Q: What does PBEsol on HSE06 geometries give for a substitutional C impurity at the B site complexed with a N monovacancy in h-BN (at the measured lattice, charge +1, spin 1/2, about C2v symmetry, nucleus: B with 3 N at 1.42 to 1.48 Å, 2.42 Å from the atom with the most spin, mean of 2 alike)?
A: The ¹¹B isotropic HFCC is 24.6 MHz, the ¹¹B anisotropic hyperfine constant b (A∥ = a + 2b) is 3.06 MHz, the boron-11 quadrupole coupling constant (QCC) is 3.35 MHz and the Voronoi atomic spin population ρ is 0.025 electrons.